Calculated properties

At the DFT-LDA level, tetragonal TiSi3C4 (P-4m2) (remark: doubtful: it includes the strain energy of another functional's geometry) shows a formation energy from the elements of -0.16 eV/atom.
According to DFT (PBE), trigonal CdZn2S3 (P3m1) (-0.8% biaxial strain in the (0001) plane) has a direction-averaged hole mass m_h (harmonic mean) of 0.492 m_e.
According to DFT-LDA, trigonal LaGdO3 (P3m1) has a maximum spin magnetic moment on a single atom of 6.982 μB.
According to MACE-MPA-0 (machine-learned potential), tetragonal MnNiAg2 (P4/mmm) has an average volume per atom of 15.5 Å³/atom.